DFT results

r2SCAN, from the Fermi surface predicts that tetragonal Tc₃Ti₂ in No. 139 has a mean plasma frequency of 5.05 eV.
r2SCAN, from the Fermi surface predicts that orthorhombic Ir₂Sr₂Ge in No. 71 has a mean plasma frequency of 3.99 eV.
r2SCAN, from the Fermi surface gives BaSrHfNbO6 in F-43m a mean plasma frequency of 2.85 eV.
r2SCAN, from the Fermi surface predicts that orthorhombic AuSi in No. 63 has a mean plasma frequency of 1.27 eV.
r2SCAN, from the Fermi surface predicts that orthorhombic Ba₂Ge₃ in No. 63 has a mean plasma frequency of 3.16 eV.
r2SCAN, from the Fermi surface predicts that Th5SiS4 in Immm has a mean plasma frequency of 4.47 eV.
r2SCAN, from the Fermi surface predicts that Ti2PtN in Cmcm has a mean plasma frequency of 3.65 eV.
r2SCAN, from the Fermi surface predicts that orthorhombic GaZr₃O in No. 63 has a mean plasma frequency of 3.35 eV.
r2SCAN, from the Fermi surface predicts that tetragonal InBa₂Na₂ in No. 139 has a mean plasma frequency of 3.38 eV.
r2SCAN, from the Fermi surface predicts that tetragonal Mo₃B₂ in No. 127 has a mean plasma frequency of 5.69 eV.
r2SCAN, from the Fermi surface predicts that monoclinic AuPdTe₄ in No. 10 has a mean plasma frequency of 4.28 eV.
r2SCAN, from the Fermi surface predicts that ZrOsSi in Pnma has a mean plasma frequency of 0.94 eV.
r2SCAN, from the Fermi surface gives tetragonal ZnPd₅S in No. 123 a mean plasma frequency of 2.86 eV.
r2SCAN, from the Fermi surface predicts that trigonal In₃Ir₂ in No. 164 has a mean plasma frequency of 5.38 eV.
r2SCAN, from the Fermi surface predicts that AuZn3 in Pm-3n has a mean plasma frequency of 4.73 eV.
r2SCAN, from the Fermi surface gives AuCu3-type In₃Y a mean plasma frequency of 6.51 eV.
r2SCAN, from the Fermi surface predicts that rhombohedral Al₂MgLi₆ in No. 166 has a mean plasma frequency of 4.67 eV.
r2SCAN, from the Fermi surface gives orthorhombic SnCu₂Y₂ in No. 65 a mean plasma frequency of 4.17 eV.
r2SCAN+rVV10, from the Fermi surface predicts that monoclinic Bi₂Pd₃Cs₂ in No. 12 has a mean plasma frequency of 2.95 eV.
r2SCAN, from the Fermi surface predicts that SrAu5Zn in I-4m2 has a mean plasma frequency of 4.77 eV.
r2SCAN+rVV10, from the Fermi surface gives hexagonal TiS in No. 187 a mean plasma frequency of 1.32 eV.
r2SCAN, from the Fermi surface gives rhombohedral ordered Hf₀.₅Ti₀.₅C in No. 166 a mean plasma frequency of 3.79 eV.
r2SCAN+rVV10, from the Fermi surface gives B19 Mg₀.₅Cd₀.₅ a mean plasma frequency of 6.70 eV.
r2SCAN, from the Fermi surface gives tetragonal AlGa₄Co in No. 140 a mean plasma frequency of 2.94 eV.